crystal; space group; case; experiment; theory; remark; surface energy σ [J/m²]
Co₂Mn; P3̄m1; (0001) surface plane, 17.8 Å film; -; MEAM (force field); -; 1.79
Cd₃Se₂Te₂Zn; Cm; (010) surface plane, 8.9 Å film; -; rSCAN; doubtful: it includes the strain energy of another functional's geometry; 0.27
CrNNb; P4/nmm; (100) surface plane, 6.0 Å film; -; PET-OMAD-S (machine-learned potential); -; 3.04
rock-salt LaSb; -; (110) surface plane, 4.6 Å film; -; MACE-MPA-0 (machine-learned potential); -; 0.80
AlCu; R-3m; (11-20) surface, 6.9 Å film; -; MACE-MPA-0 (machine-learned potential); -; 1.08
Al₄P₃Sb; R3m; (112̄0) surface plane, 9.9 Å film; -; DFT (r2SCAN); doubtful: it includes the strain energy of another functional's geometry; 0.78
MgS; P6₃mc; (101̄0) surface plane, 6.9 Å film; -; DFT-LDA; -; 0.71
CoGeIrSi; P2₁; (100) surface plane, 18.4 Å film; -; DFT (PBEsol); -; 1.90
orthorhombic NiSiTi; -; (001) surface plane, 3.5 Å film; -; DFT-LDA; doubtful: it includes the strain energy of another functional's geometry; 2.75
PbS₂Sn; Pmc2₁; (110) surface plane, 5.9 Å film; -; MACE-MPA-0 (machine-learned potential); -; 0.12
AlAs₂B₃P₂; Cm; (010) surface plane, 8.5 Å film; -; PET-OMat-S+D3(BJ) (machine-learned potential); -; 1.21
AlCu₂InO₄; C2/m; (010) surface plane, 4.6 Å film; -; DFT (PBEsol); -; 1.09
clinoenstatite-type GeMgO₃; -; (001) surface plane, 10.3 Å film; -; DFT-LDA; doubtful: it includes the strain energy of another functional's geometry; 1.45
N₅Ti₃VZr; I4mm; (110) surface plane, 6.5 Å film; -; DFT (PBE); -; 1.10
CdPbPt; P4/nmm; (100) surface plane, 11.8 Å film; -; DFT (PBE); -; 0.52
GeSiTi; P2/c; (001) surface plane, 12.1 Å film; -; PET-OMat-S (machine-learned potential); -; 1.52
Br₆Rb₂Sb; Fm3̄m; (111) surface plane, 18.4 Å film; -; PET-MAD-S 1.6 (machine-learned potential); -; 0.09
NaPZn; P4/nmm; (100) surface plane, 8.0 Å film; -; PBE+D3(BJ); doubtful: it includes the strain energy of another functional's geometry; 0.81
Al₂Cu; C2/m; (001) surface plane, 13.5 Å film; -; PET-OMAD-S (machine-learned potential); -; 0.84
NbSb₂Ta; Imm2; (100) surface plane, 7.3 Å film; -; DFT (PBE); doubtful: it includes the strain energy of another functional's geometry; 1.64
CNNb₂; R3̄m; (112̄0) surface plane, 9.4 Å film; -; DFT (PBEsol); -; 2.89
Nb; -; (001) surface plane, 21.5 Å film; Nb (Im-3m): mean surface energy 2.1 J/m² (high temperature, near melting point); PET-MAD-S 1.6 (machine-learned potential); -; 2.51
BaCdPF; P4/nmm; (100) surface, 10.9 Å film; -; PBE+D3(BJ); doubtful: it includes the strain energy of another functional's geometry; 0.87
vacancy-ordered double perovskite Cs2PbCl6; Fm-3m; (110) surface, 11.5 Å film; -; DFT (PBE); -; 0.07
Li₃PS₄; I4̄2m; (100) surface plane, 8.3 Å film; -; CHGNet 0.3.0 (machine-learned potential); -; 0.24
AuTlSe2; I-4m2; (100) surface, 3.7 Å film; -; DFT (PBEsol); doubtful: the cells may differ in a second way, such as a distortion that only some of them made, so their differences needn't come from the stated change; 0.27
HfSn; R3̄m; (112̄0) surface plane, 8.0 Å film; -; PET-MAD-S 1.6 (machine-learned potential); -; 1.33
Ag₂GeLi; Fm3̄m; (110) surface plane, 11.4 Å film; -; DFT-LDA; doubtful: it includes the strain energy of another functional's geometry; 0.91
α-Ta; -; (110) surface plane, 11.6 Å film; Ta (Im-3m): mean surface energy 2.5 J/m² (solid-vapor, at the melting point); DFT (PBE); -; 2.35
TiWSi4; F222; (110) surface, 8.0 Å film; -; DFT (PBE); doubtful: it includes the strain energy of another functional's geometry; 2.38
MnP-type NiSi; Pnma; (001) surface plane, 8.3 Å film; -; optB88-vdW; doubtful: it includes the strain energy of another functional's geometry; 2.02
Co₂NiSi₆; P3̄m1; (112̄0) surface plane, 3.8 Å film; -; DFT (PBEsol); -; 1.79